Computed values

Ba2CaGe2Mg (Pmc21) | PBEsol | mean atomic volume 29.7 Å³ per atom
SrY2F8 (C2), (001) surface, 15.4 Å film | HSE06 | calculated lowest direct bandgap 8.394 eV
Ba3Al4 (Immm), (100) surface, 11.4 Å film | PBEsol | calculated band-gap energy 0.00 eV
Al3CoNiPtZr3 (P3), neutral O_i center, 27-atom simulation cell, with respect to the elemental phases | LDA (remark: doubtful: it includes the strain energy of another functional's geometry) | formation energy -3.01 eV